Calculations on an O atom (bonded to 1 In and 2 Ga at 1.89 to 2.12 Å) in amorphous InGaZnO4 of low density (4.75 g/cm³) (defect-free, quenched sample 5) with r2SCAN with semicore states (remark: such values missed their lab check; a learned potential made the glass) yield an oxygen-17 quadrupolar coupling C_Q of 4.96 MHz. Calculations on an O atom (bonded to 1 In, 1 Ga and 1 Zn at 1.89 to 2.08 Å) in amorphous multicomponent oxide with In, Ga and Zn cations in a mole ratio of 2:3:1 (no defects, quench #2) with LAK on r2SCAN geometries (remark: such values missed their lab check; a learned potential made the glass) yield an oxygen-17 quadrupolar coupling C_Q of 5.04 MHz. With HSE06 on r2SCAN geometries, we obtain for an O atom (bonded to 4 In; 2.79 Å from the defect) at an O vacancy (charge 0; the missing O was bonded to 3 In and 1 Ga; nearest metals In at 2.1 Å, In at 2.1 Å, Ga at 2.2 Å, In at 2.4 Å and In at 2.6 Å) in amorphous In-Ga-Zn oxide (In:Ga:Zn = 3:1:1) (remark: such values missed their lab check; a learned potential made the glass; it may ionize in a larger cell) an oxygen-17 quadrupolar coupling C_Q of 2.49 MHz. With LAK on r2SCAN geometries, we obtain for an O atom (bonded to 1 Ga and 2 Zn at 1.81 to 1.89 Å) in amorphous multicomponent oxide with In, Ga and Zn cations in a mole ratio of 1:3:6 (no defects, quench #4) (remark: such values missed their lab check; a learned potential made the glass) an oxygen-17 quadrupolar coupling C_Q of 4.64 MHz. Calculations on an O atom (bonded to 4 In; 3.62 Å from the defect) at an O vacancy (charge 0; the missing O was bonded to 4 In; nearest metals In at 1.6 Å, In at 2.0 Å, In at 2.2 Å, In at 2.6 Å and Ga at 3.7 Å) in amorphous In-Ga-Zn oxide (In:Ga:Zn = 4:1:1) with r2SCAN meta-GGA (remark: such values missed their lab check; a learned potential made the glass; it may ionize in a larger cell; the sign means little, as η is near 1) yield an oxygen-17 quadrupolar coupling C_Q of -0.93 MHz and an asymmetry ηQ of the quadrupole coupling tensor of 0.98.